When the point defect V_Ge[0] (site 5 of 8) in Ge2Si (Pmm2) (48-atom host supercell, Si-rich regime) is calculated with DFT-PBEsol, the defect formation enthalpy ΔH_f is 2.77 eV. When the point defect V_N[0] (next to 2 Al, 3 In and 1 Sc) in Sc4In3AlN8 (Pm) (32-atom supercell, elemental reference states) is calculated with DFT (r2SCAN), the defect formation enthalpy ΔH_f is 2.58 eV. When the point defect P_i[0] in Ga4Al2P3As3 (Pm) (24-atom supercell, elemental reference states) is calculated with DFT (r2SCAN), the defect formation enthalpy ΔH_f is 3.39 eV. We ran DFT-PBEsol on a neutral O interstitial in V5RuGa2 (P-4m2) (32-atom cell, from the pure elements) and found that its defect formation enthalpy ΔH_f is -2.39 eV. We ran HSE06+D3(BJ) on the point defect V_S[0] (site 1 of 3) in Sn4S3Se4Te (Pm) (24-atom supercell, elemental reference states) (remark: doubtful: it includes the strain energy of another functional's geometry) and found that its defect formation enthalpy ΔH_f is 1.84 eV. We ran DFT-PBEsol on a neutral Pt vacancy (next to 3 Ga, 4 Pt and 4 Y) in Y2Pt3PdGa2 (P3m1) (32-atom cell, from the pure elements) and found that its defect formation enthalpy ΔH_f is 1.71 eV. When a neutral Pd-on-Ca antisite in CaPd2GeSi (P4/nmm) (30-atom cell, from the pure elements) is calculated with DFT (r2SCAN), the defect formation enthalpy ΔH_f is 2.51 eV. When the point defect Ag_Sc[0] in Sc3Ag4Ge2 (P31m) (27-atom supercell, elemental reference states) is calculated with DFT (r2SCAN), the defect formation enthalpy ΔH_f is 2.50 eV. When the point defect Ga_Se[0] (site 3 of 3) in In3GaTeSe3 (Pmn21) (32-atom supercell, elemental reference states) is calculated with r²SCAN+D3(BJ), the defect formation enthalpy ΔH_f is 3.21 eV. We ran DFT-PBEsol on the point defect Gd_i[0] in CsGdS2 (R-3m) (28-atom supercell, elemental reference states) and found that its defect formation enthalpy ΔH_f is 2.63 eV. We ran OFR2 on a neutral B interstitial in Sc4BBrCl4 (C2/m) (30-atom cell, from the pure elements) (remark: doubtful: it includes the strain energy of another functional's geometry) and found that its defect formation enthalpy ΔH_f is 1.16 eV. When the point defect Nb_Ta[0] (site 1 of 2) in Ta2NbV3N6 (P-6) (36-atom supercell, elemental reference states) is calculated with PET-MAD-S 1.6 (machine-learned potential), the defect formation enthalpy ΔH_f is 0.19 eV. When the point defect V_Te[0] (site 1 of 6) in HgZnTe2 (P1) (24-atom supercell, elemental reference states) is calculated with DFT (r2SCAN), the defect formation enthalpy ΔH_f is 1.75 eV. When the point defect Mg_Cu[0] in MgCu2SnSe4 (I-42m) (32-atom supercell, elemental reference states) is calculated with PBEsol+D3 (remark: doubtful: it includes the strain energy of another functional's geometry), the defect formation enthalpy ΔH_f is -1.74 eV. When a neutral Fe vacancy in Mn4FeGe3 (P-31m) (32-atom cell, from the pure elements) is calculated with MACE-MPA-0 (machine-learned potential), the defect formation enthalpy ΔH_f is 0.66 eV. We ran rMS-RPBEl on the point defect V_Y[0] (next to 4 Cu and 4 Pd) in Y3PdCu2 (P4/mmm) (24-atom supercell, elemental reference states) (remark: doubtful: it includes the strain energy of another functional's geometry) and found that its defect formation enthalpy ΔH_f is 2.25 eV. When the point defect V_Se[0] (next to 3 Sc) in ScGeSbSe4 (R3m) (28-atom supercell, elemental reference states) is calculated with r²SCAN+rVV10, the defect formation enthalpy ΔH_f is 4.14 eV. We ran DFT (LDA) on a neutral Se-on-S antisite (site 1 of 2) in Cd4SSe3 (Pm) (32-atom cell, from the pure elements) (remark: doubtful: it includes the strain energy of another functional's geometry) and found that its defect formation enthalpy ΔH_f is 0.16 eV. When a neutral Au vacancy in La2Au2Al (P4/mbm) (30-atom cell, from the pure elements) is calculated with vdW-DF3-opt2 (remark: doubtful: it includes the strain energy of another functional's geometry), the defect formation enthalpy ΔH_f is 1.81 eV. When the point defect V_Ti[0] (site 2 of 3) in HfTi5N4 (P-1) (30-atom supercell, elemental reference states) is calculated with DFT-PBEsol, the defect formation enthalpy ΔH_f is 3.35 eV. We ran DFT (r2SCAN) on the point defect V_As[0] (site 8 of 8) in In3Ga5As8 (P1) (32-atom supercell, elemental reference states) and found that its defect formation enthalpy ΔH_f is 3.07 eV. When a neutral Cu vacancy in RbCu2Br3 (Cmcm) (24-atom cell, from the pure elements) is calculated with hybrid DFT (HSE06) (remark: doubtful: it includes the strain energy of another functional's geometry), the defect formation enthalpy ΔH_f is 1.01 eV. We ran optPBE-vdW on a neutral In interstitial in InAl3As3Sb (R3m) (32-atom cell, from the pure elements) and found that its defect formation enthalpy ΔH_f is 2.83 eV. When a neutral Ca vacancy (next to 3 Ca, 1 La and 12 Ni) in Ca3LaNi8 (R3m) (36-atom cell, from the pure elements) is calculated with r²SCAN+rVV10 (remark: doubtful: it includes the strain energy of another functional's geometry), the defect formation enthalpy ΔH_f is 0.90 eV. We ran SCAN+rVV10 on the point defect V_O[0] (site 4 of 9) in US2O9 (P-1) (24-atom supercell, elemental reference states) (remark: doubtful: it includes the strain energy of another functional's geometry) and found that its defect formation enthalpy ΔH_f is 2.59 eV. We ran DFT-PBEsol on the point defect V_Au[0] in Ti3Rh4Au (R-3m) (32-atom supercell, elemental reference states) and found that its defect formation enthalpy ΔH_f is 1.69 eV. We ran MACE-MPA-0 (machine-learned potential) on a neutral O interstitial in HfZrTaS6 (P312) (27-atom cell, from the pure elements) (remark: doubtful: it includes the strain energy of another functional's geometry) and found that its defect formation enthalpy ΔH_f is -0.64 eV. We ran DFT (r2SCAN) on the point defect V_Ge[0] (site 2 of 6) in Sn2SiGe3 (P1) (24-atom supercell, elemental reference states) (remark: doubtful) and found that its defect formation enthalpy ΔH_f is 2.10 eV. We ran OFR2 on a neutral W vacancy in V2W2CN3 (Fmm2) (24-atom cell, from the pure elements) (remark: doubtful: it includes the strain energy of another functional's geometry) and found that its defect formation enthalpy ΔH_f is 2.65 eV. We ran hybrid DFT (HSE06) on the point defect V_Ga[0] (13-fold site) in LaRh2NiGa4 (R-3m) (32-atom supercell, elemental reference states) (remark: doubtful: it includes the strain energy of another functional's geometry) and found that its defect formation enthalpy ΔH_f is 1.92 eV. When the point defect V_N[0] (next to 1 Ga and 5 Sc) in Sc3GaN4 (Cmmm) (32-atom supercell, elemental reference states) is calculated with hybrid DFT (HSE06) (remark: doubtful: it includes the strain energy of another functional's geometry), the defect formation enthalpy ΔH_f is 3.87 eV. We ran DFT-PBEsol on a neutral F interstitial in AcIrCoO6 (P312) (27-atom cell, from the pure elements) and found that its defect formation enthalpy ΔH_f is -1.41 eV.